First-principles data

compound, symmetry, method, electronic DOS at the Fermi energy [per eV per atom]
Sr3Rh2Ga2, Pbcm, DFT (r2SCAN), 0.44